Calculated properties

We ran r2SCAN on Al diffusion along the Σ5 (001) twist grain boundary in bcc Mo (remark: this method missed its lab check) and found that its ΔE_sub of Al relative to the most stable Al state there is 0.00 eV, its relative energy of the substitutional Al–vacancy pair on Mo sites, referenced to the most stable Al state there is 1.37 eV and its excess energy of interstitial or interstitialcy Al over the most favorable Al state there is 1.47 eV. When a vacancy on O's site in monoclinic HfO2 (P21/c) (fourfold O site, charge +2) is calculated with HSE06 (partly with r2SCAN force constants) + T-matrix (remark: not checked against measurements; the defect's scattering is probably a little low; a charged defect's resonance can depend on the cell's size; the host's anharmonic force constants fit less well than usual; a lower structure may have been missed; this charge state may not be the stable one), the lowest phonon scattering resonance frequency (sharp or broad) from phase-shift analysis is 5.0 THz. We ran HSE06 (relaxed in HSE06) on interstitial O in amorphous In-Ga oxide (In:Ga = 2:1) (at a site where it rests at charge 0 as a peroxide ion, with O bonded to Ga at 2.14 Å, In at 2.24 Å, In at 2.44 Å, and O bonded to Ga at 2.05 Å, In at 2.23 Å, In at 2.40 Å, In at 2.63 Å) (remark: a learned potential made the glass; not checked against measurements, and a related check on crystals missed; one site in one model; a lower form of another sort isn't counted) and found that its (−/0) acceptor level below the conduction band is 1.13 eV, its (2−/−) double acceptor level below the conduction band is 1.58 eV, its (−/0) acceptor level above the valence band is 1.46 eV and its (2−/−) double acceptor level above the valence band is 1.01 eV. When gaseous PdCp(OH) (name: (cyclopentadienyl)(hydroxo)palladium) is calculated with binary-encounter-Bethe (BEB) theory on G0W0 levels//ωB97X-D3(BJ) (remark: not checked against measurements; a ground state's spin is unsure), the total electron-impact ionization cross section Q_ion(8 eV) is 0.0322 Å², the total electron-impact ionization cross section Q_ion(10 eV) is 0.510 Å², the total electron-impact ionization cross section Q_ion(12 eV) is 1.69 Å², the total electron-impact ionization cross section Q_ion(15 eV) is 3.95 Å², the total electron-impact ionization cross section Q_ion(20 eV) is 8.17 Å² and the total electron-impact ionization cross section Q_ion(30 eV) is 14.2 Å². When a magnesium substitutional on aluminum neighboring a carbon substitutional on nitrogen (Mg_Al–C_N) in AlN (charge -1, spin 1/2, about C3v symmetry, nucleus: Al with 4 N at 1.88 to 1.90 Å, 4.25 Å from the atom with the most spin, mean of 6 alike) is calculated with DD-PBE0 on HSE06 geometries (remark: the isotropic part lacks core polarization), the ²⁷Al isotropic hyperfine coupling constant is 0.81 MHz and the axial part b of the aluminum-27 hyperfine interaction (A∥ = A_iso + 2b) is 0.42 MHz. We ran PBEsol on the band of the bend of CH bonded to two C and Ir (the 4th highest in wavenumber of 8 such; one mode per cell) at the reacting site after the step O-H* + Ir(EtCp)(cod) → O-Ir(cod)* + EtCpH (cod = 1,5-cyclooctadiene) on α-cristobalite SiO₂(101) with a single-silanol density of 4.9 nm⁻² (1.6 nm² surface cell) (remark: not checked against measurements; another conformer than in r2SCAN+rVV10; the product may have lower forms; rough, from few k-points) and found that its absolute IR intensity A per cell (E ∥ surface, both directions summed) is 16 km/mol. We ran HSE06 on a tellurium substitutional on arsenic neighboring a magnesium substitutional on gallium (Te_As–Mg_Ga) in AsGa (most stable geometry for each charge state) and found that its lowest eigenvalue of the elastic dipole tensor in charge state 0 (positive for lattice expansion) is 7.0 eV, its second-largest principal component of the elastic dipole tensor for charge state 0 (positive if the defect expands the lattice) is 9.1 eV and its elastic dipole tensor, max. principal value (q = 0, > 0 for expansion) is 9.1 eV. When a zirconium substitutional on molybdenum (Zr_Mo) in hexagonal CMo (P6̄m2, #187) (chemical potentials bounded by the elemental phases or spontaneous vacancy formation, competing compounds not considered) is calculated with PBEsol on r2SCAN geometries (remark: not checked against measurements), the Zr impurity formation energy in the Mo-rich limit, referenced to bulk Zr is 0.90 eV and the Zr impurity formation energy in the C-rich limit, referenced to bulk Zr is 0.45 eV. We ran HSE06 ΔSCF on an O atom (bonded to 2 Ga at 1.88 to 2.06 Å, 1 In at 2.22 Å and 1 Zn at 2.29 Å; 4.7 Å from the defect's centre; 1.6 Å into the amorphous InGaZnO4 from the interface) at a Ga vacancy with added 2 H (charge -1; 4.0 Å into the amorphous InGaZnO4 from the interface) in a stack of amorphous HfO₂ on an amorphous InGaZnO₄ substrate (remark: atoms' shifts narrowly missed their lab check; one small model of the interface; includes a wider rearrangement of the stack; the passivant doesn't stay bonded at the defect) and found that its O 1s core-level shift relative to the same atom in the defect-free structure is 0.64 eV. When an O atom (bonded to 2 In and 2 Zn; 2.97 Å from the defect) at an O vacancy holding two H (charge 0; as two H on metals; the missing O was bonded to 1 In and 2 Zn; nearest metals Zn at 2.0 Å, In at 2.1 Å, Zn at 2.3 Å, In at 3.4 Å and In at 3.4 Å) in a-In-Zn-O (cation ratio In:Zn = 2:1) is calculated with LAK on r2SCAN geometries (remark: such values missed their lab check; a learned potential made the glass), the ¹⁷O quadrupolar coupling constant C_Q is 3.59 MHz. When Ti substituting for Co at the coincidence interface of Si-terminated CoSi2(111) with Ti(0001) (most stable site, one solute atom per 0.86 nm², matched at 7:12 surface cells, rotated by 10.9°, Ti strained by -2.2% and -2.2%) is calculated with r2SCAN (remark: an idealized interface, with no sites tried inside the Ti; the partner has distorted; the host has moments that may be an artifact; the interface was relaxed in a higher electronic state), the minimum Ti-Si distance from the solute is 2.44 angstrom, the minimum Ti-Co distance from the solute is 2.56 angstrom, the Bader charge of the titanium solute is 1.23 e and the site volume of the Ti solute from Voronoi tessellation is 11.2 Å³. When a Cl atom (in Cl4Ta; bonded to Ta) of the adsorbed product of the step TaCl5 → TaCl4* + Cl* on bare Rh(111) slab (coverage 1.01 × 10¹⁴ cm⁻²) is calculated with r2SCAN ΔSCF on r2SCAN+rVV10 geometries (remark: not checked against measurements; the product may have lower forms), the ΔE_B(Cl 2p3/2) + Φ(adsorbate-free surface), relative to the average over 5 Cl bonded to Ta in gaseous TaCl₅ is -2.46 eV, the initial-state part of the Cl 2p3/2 shift (relative to Cl bonded to Ta in gaseous TaCl5, a mean over 5 such atoms, after adding the adsorbate-free surface's work function) is -0.47 eV and the final-state (screening) part of the Cl 2p3/2 shift (relative to Cl bonded to Ta in gaseous TaCl5, a mean over 5 such atoms, after adding the adsorbate-free surface's work function) is -1.99 eV. When a carbon substitutional on boron neighboring a carbon substitutional on boron (C_B–C_B) in c-BN (charge -1, spin 1/2, about C1 symmetry, nucleus: B with 4 N at 1.55 to 1.59 Å, 2.61 Å from the atom with the most spin) is calculated with HSE06 (remark: this charge is never the stable one), the C_Q(¹¹B) is 0.59 MHz, the asymmetry of the EFG tensor is 0.22, the net unpaired spin inside the atomic Voronoi polyhedron is 0.021 electrons, the s-orbital spin population in the atom's PAW sphere is 0.005 electrons and the p contribution to the site's PAW-sphere spin magnetisation is 0.015 electrons. We ran r2SCAN on HSE06 geometries on a sodium substitutional on zinc neighboring a nitrogen substitutional on oxygen (Na_Zn–N_O) in OZn (charge +2, spin 1, about C1 symmetry, nucleus: Zn with 3 O at 1.92 to 1.94 Å and 1 N at 2.10 Å, 2.1 Å from the atom with the most spin) (remark: the isotropic part lacks core polarization) and found that its isotropic part of the zinc-67 hyperfine coupling is 3.63 MHz and its ⁶⁷Zn anisotropic hyperfine constant b (A∥ = a + 2b) is 3.83 MHz. We ran r2SCAN on vacancy-mediated migration of lanthanum in hexagonal AlCTi₂ (P6₃/mmc, #194) (substitutional on the Al site, paired with V_Al) and found that its Bader charge of La in the lowest-energy configuration is 0.13 e, its μ(La) in the lowest-energy state is 0 μB, its ΔV_rel (ground state) is 9.5 Å³, its shortest La-Ti distance in the lowest-energy state is 2.63 angstrom and its shortest La-Al distance in the lowest-energy state is 3.07 angstrom. When an unsupported Ø 1.47 nm nanowire with [100] axial orientation, made of cubic AlOs (Pm3̄m, #221) (38-atom Al₁₉Os₁₉ repeat unit) is calculated with RPBE on rescaled r2SCAN geometries (remark: functionals differ widely on its moments), the Fermi-level DOS per atom is 0.870 states/(eV atom). When an In atom (bonded to 6 O; to 5 O without the defect; 2.40 Å from the defect) at interstitial H (charge -1; as a hydroxyl; nearest metals Ga at 2.4 Å, In at 2.4 Å, In at 2.5 Å, In at 2.7 Å and In at 3.5 Å) in a-In-Ga-O (cation ratio In:Ga = 3:1) is calculated with HSE06 on r2SCAN geometries (remark: such values missed their lab check, which had only other elements; a learned potential made the glass; metals trap two of the electrons, and in HSE06 such forms are almost never as stable as charge +1; includes a lasting rearrangement of the glass), the C_Q(¹¹⁵In) is 255 MHz. When an iron substitutional on indium (Fe_In) in InP (most stable geometry for each charge state) is calculated with DD-r2SCAN, the relaxation volume of the defect with charge 0 is -12.3 Å³, the strain derivative of the formation energy in charge state 0 under tensile biaxial strain in the (001) plane is 50 meV/% and the formation energy change per unit tensile strain under [110] uniaxial stress, defect charge 0 is 25 meV/%. When a magnesium substitutional on ruthenium (Mg_Ru) in tetragonal Al₃Ru₂ (I4/mmm, #139) is calculated with optB86b-vdW on r2SCAN geometries (remark: not checked against measurements), the defect formation energy of dissolved Mg, chemical potentials fixed by bulk Mg and bulk Ru is 1.93 eV. When an O atom (bonded to 3 In and 1 Zn; 2.89 Å from the defect) at interstitial H (charge -1; as H on metal; nearest metals In at 1.9 Å, In at 2.1 Å, Zn at 2.7 Å, Zn at 2.9 Å and In at 3.1 Å) in amorphous oxide with a metal composition of In:Ga:Zn = 5:1:6 is calculated with LAK on r2SCAN geometries (remark: such values missed their lab check; a learned potential made the glass; usually not the lowest form at this charge), the ¹⁷O quadrupolar coupling constant C_Q is 1.82 MHz. When an ordered monolayer of the sulfonic acid C12H26O3S (R-SO3H → RSO3* + ½ H2, R = dodecyl) on bare Ta(110) (5.21 molecules per nm², 2 per cell) is calculated with r2SCAN+rVV10 on rev-vdW-DF2 geometries (remark: this kind of calculation missed its lab check; such changes were mostly too negative; its size may be too small, as electrons may leak into the layer), the work-function modification Δϕ due to the coating is -3.35 eV. When an O atom (bonded to 2 In and 2 Zn; 3.23 Å from the defect) at an O vacancy (charge +2; the missing O was bonded to 2 In and 2 Zn; nearest metals In at 2.2 Å, Zn at 2.3 Å, Zn at 2.5 Å, In at 2.7 Å and Zn at 2.9 Å) in a-In-Zn-O (cation ratio In:Zn = 1:1) is calculated with HSE06 on r2SCAN geometries (remark: such values missed their lab check; a learned potential made the glass; includes a lasting rearrangement of the glass), the ¹⁷O quadrupolar coupling constant C_Q is -1.91 MHz. When SiCl4 adsorbed on Si-terminated tetragonal WSi2(112) precovered with 2.4 O per nm² (1.24 nm² cell) is calculated with rev-vdW-DF2 (remark: the layer rearranges into a lower form than its reference), the total net Bader charge summed over the adsorbate atoms is -0.02 e, the ΔWF on adsorption is -0.11 eV and the harmonic ν_max of the adsorbate is 593 cm⁻¹. When an extra Ar atom in amorphous Ta4N5 (mean over cells, no tunneling) is calculated with RPBE + harmonic transition-state theory on rescaled r2SCAN geometries and vibrations (remark: not checked against measurements; a cell of the glass isn't fully settled; the settled glass's own saddles weren't calculated, which makes the barrier unsure; a most stable site has a host atom moved to another place, and a lower one may have been missed; mostly host atoms move at a saddle, so the prefactor is poor; leaves out a cell with no converged saddle; for H in metallic glasses such barriers are mostly above the measured ones; a learned potential made the glass; may be off by several orders of magnitude), the log10 of the diffusion coefficient in m²/s at 25 °C is -89.1, the log10 of the diffusion coefficient in m²/s at 100 °C is -72.7 and the log10 of the diffusion coefficient in m²/s at 400 °C is -43.6. We ran LDA on PBEsol geometries on carbon atoms inserted at random interstitial positions in cubic AlCo (Pm3̄m, #221) (defect-to-lattice-site ratio 11.8:100, initial spin moments aligned parallel) (remark: a cell changed shape, which a film might not allow; not fully relaxed) and found that its magnetic moment magnitude averaged over atoms is 0.07 μB and its max. abs. site magnetic moment is 0.57 μB. We ran HSE06 on r2SCAN geometries on a Ga atom (neighbours O at 1.83, 1.83, 1.86 and 1.88 Å; nearest metal Ga at 3.14 Å; 4.22 Å from the defect) at an O vacancy (charge +1; the missing O was bonded to 3 Ga; nearest metals Ga at 1.9 Å, Ga at 2.1 Å, Ga at 2.9 Å, Ga at 3.0 Å and Zn at 3.5 Å) in a-Ga-Zn-O (cation ratio Ga:Zn = 5:1) (remark: not checked against measurements; a learned potential made the glass; this method's Ga and In couplings were 30 to 70% too small in two measured radicals; the isotropic part lacks core polarization; this form is never the stable one in HSE06) and found that its Ga-69 isotropic HFCC is 43.6 MHz, its smallest-magnitude ⁶⁹Ga A-tensor principal value is 41.7 MHz, its ⁶⁹Ga hyperfine principal value (intermediate in magnitude) is 41.8 MHz and its largest-magnitude principal component of the gallium-69 hyperfine interaction is 47.4 MHz. When a surface In atom (bonded to 5 O, and to O of the adsorbate; 1.3 Å below the adsorbate-free surface's top heavy atom; one of 3 alike) beside the adsorbed product of the step OH* + H2O2 → OOH* + H2O on hydroxylated bixbyite In2O3(111), with 3.4 bridging OH per nm² (coverage 0.56 per nm²) is calculated with r2SCAN ΔSCF on r2SCAN+rVV10 geometries (remark: its calibration, in a metal, may not carry over; the product may have lower forms), the In 3d5/2 binding energy (referenced to the vacuum level of the adsorbate-free surface, calibrated to one measured line) is 448.68 eV. When a sodium substitutional on tantalum (Na_Ta) in tetragonal N₅Ta₄ (I4/m, #87) (chemical potentials bounded by the elemental phases or spontaneous vacancy formation, competing compounds not considered) is calculated with RPBE on r2SCAN geometries (remark: not checked against measurements), the Na impurity formation energy in the Ta-rich limit, referenced to bulk Na is 1.80 eV and the Na impurity formation energy in the N-rich limit, referenced to bulk Na is 0.03 eV. When the reaction AlCl3* → AlCl2* + Cl* on Al-terminated γ-TiAl(110) precovered with 3.7 CH3CH(CH3)O per nm² (supercell area of 1.37 nm²) is calculated with rev-vdW-DF2 (remark: this method missed its lab check on clean surfaces' barriers; the layer rearranges into a higher form than its reference, and a lower one may exist; an adsorbed state may be short-lived; the search may have missed a lower arrangement of the layer; no saddle, as the path falls straight to the products), the maximum energy along the proposed reaction path, relative to the adsorbed reactant is 0.05 eV. When an O atom (bonded to 4 Zn; 3.14 Å from the defect) at an O vacancy holding one H (charge -1; as H on metal; the missing O was bonded to 1 In and 3 Zn; nearest metals Zn at 1.9 Å, Zn at 2.0 Å, Zn at 2.1 Å, In at 2.2 Å and Zn at 3.1 Å) in a-In-Zn-O (cation ratio In:Zn = 1:3) is calculated with HSE06 on r2SCAN geometries (remark: such values missed their lab check; a learned potential made the glass; it may ionize in a larger cell; metals trap two of the electrons, and in HSE06 such forms are almost never as stable as charge +1), the ¹⁷O quadrupolar coupling constant C_Q is -2.56 MHz. When a near-interface V_S–N defect in an a-HfO₂/ML WS₂ stack (at a depth of 1.5 Å in single-layer WS₂ from interface 1) is calculated with HISS (remark: one site in one model; the same calculation in HSE06 missed its lab check), the trap energy above the valence band of 1L WS₂, 0/-1 transition is 0.61 eV. We ran optB86b-vdW on r2SCAN geometries on vacancy-mediated migration of cadmium in cubic Al₃Sc (Pm3̄m, #221) (substitutional on the Al site, paired with V_Al) (remark: not checked against measurements; activation energies built on it missed their lab check) and found that its E_m (3D) is 0.94 eV and its maximum saddle-point energy of the dopant-moving jumps, with the lowest dopant–vacancy pair as zero is 0.78 eV.